{"compound": "a-GaZnO (Ga:Zn = 5:1)", "system": "Ga atom (bonded to 4 O at 1.83 to 1.86 Å), melt-quench model no. 4, without defects", "method": "r2SCAN with semicore states", "remark": "such values missed their lab check; a learned potential made the glass", "quadrupole coupling C_Q of ⁷¹Ga [MHz]": 9.8}
{"compound": "a-GaZnO (Ga:Zn = 1:1)", "system": "Ga atom (bonded to 4 O; 3.66 Å from the defect) at interstitial H (charge +1; as a hydroxyl; nearest metals Zn at 2.3 Å, Ga at 2.3 Å, Zn at 2.4 Å, Ga at 2.6 Å and Ga at 2.6 Å)", "method": "r2SCAN", "remark": "such values missed their lab check; a learned potential made the glass", "quadrupole coupling C_Q of ⁷¹Ga [MHz]": -8.7, "field-gradient asymmetry η": 0.60}